Simulation summary

Within PBEsol, In4LaY (F-43m) (remark: without LO-TO splitting) is found to have a highest Γ-point phonon frequency of 207 cm⁻¹.

Ni2PdIn (P4/mmm) was studied in PBEsol (remark: without LO-TO splitting), where its highest Γ-point phonon frequency equals 243 cm⁻¹.